Crystal  Space group  Case  Theory  Remark  ΔE_sub [eV]
Ta2NbN3  P-6  W on the Nb site, 1 in 6  DFT (r2SCAN)  -  2.74
Cs2NaErCl6  Fm-3m  Sc on the Er site, 1 in 4  PET-OMat-S (machine-learned potential)  -  0.72
AgSbS  Pnma  N on the S site, 1 in 8  MACE-MPA-0 (machine-learned potential)  -  2.35
RuWO5  Pmma  P on the O site (next to 2 Ru), 1 in 20  hybrid DFT (HSE06)  doubtful: it includes the strain energy of another functional's geometry  3.96